the tetragonal In₈Al (100) surface in I4/mmm, #139 (d_slab = 20.3 Å) was studied in HSE, where its density of states within about 0.2 eV of the Fermi energy equals 0.414 states/eV per atom. Within r²SCAN, the rhombohedral Sc₄RhAu₂Ag (112̄0) surface in R3̄m, #166 (d_slab = 9.4 Å) is found to have a density of states within about 0.2 eV of the Fermi energy of 0.846 states/eV per atom.